Computed values

| Crystal | Space group | Method | Lowest optical phonon at the zone centre (negative if imaginary) [cm⁻¹] |
|---|---|---|---|
| MgInGa$_4$O$_8$ | #216 | HSE06 | 130.9 |